{"formula": "oxygen vacancy in TiN(001)/amorphous HfO2/TiN(001) capacitor stack with 5.2 nm⁻² of additional oxygen", "case": "7.8 Å from the electrode's outer plane at interface 1, in the amorphous HfO2, at a site bonded to 4 Hf, 8.6×10¹³ per cm²", "xc": "HSE06", "remark": "one site in one model; the defect moves or rebonds away from this site; includes another atom's leaving its site; includes a wider rearrangement of the stack; a lone defect's would differ; not checked against measurements", "formation energy at the metal gate Fermi level, chemical potential from O2 molecules [eV]": 1.92, "electrode scavenging energy for this O, substituting an interior N that is pushed to or towards the interface, negative if favorable [eV]": 2.59, "energy to move O from this site to the nearer interface (negative if favorable) [eV]": 0.37}
{"formula": "β-phase ZrF4(-111)", "case": "ligand transfer F* + HCl → Cl* + HF, which hands Cl to a top Zr atom (originally bonded to 6 F), 1.80 nm² cell", "xc": "transition-state theory on RPBE//r2SCAN+rVV10", "remark": "r2SCAN+rVV10 missed its lab check on barriers; the products lie above the transition state", "log10 of the reaction rate per free site (s⁻¹) from the gas at 1 Torr and 150 °C": -5.1, "log10 of the reaction rate per free site (s⁻¹) from the gas at 1 Torr and 250 °C": -3.7, "log10 of the reaction rate per free site (s⁻¹) from the gas at 1 Torr and 350 °C": -2.7}
{"formula": "α-quartz silicon(IV) oxide", "sg": "P3221", "case": "aluminum substitutional on silicon adjacent to copper at an interstitial site, charge +1, spin 1/2, about C1 symmetry, nucleus: Al with 4 O at 1.67 to 1.81 Å, part of the defect, 2.73 Å from the atom with the most spin", "xc": "HSE06", "remark": "the isotropic part lacks core polarization", "²⁷Al principal hyperfine constant A_ii (smallest in magnitude) [MHz]": -2.92, "intermediate-magnitude principal value of the ²⁷Al hyperfine tensor [MHz]": -4.95, "aluminum-27 A-tensor principal value with the largest magnitude [MHz]": -5.64}
{"formula": "amorphous Si3N4 surface with 4.3 F atoms and 4.3 NH groups per nm²", "case": "tetrakis(dimethylamido)hafnium adsorbed, 1.16 nm² cell, gas at 10 Pa", "xc": "transition-state theory on ωB97M-V//r2SCAN+rVV10", "remark": "not checked against measurements; one patch of a glass that a learned potential made; the slab has a lower form", "log10 θ_eq of the intact molecule at 250 °C, neglecting reactions": -4.5}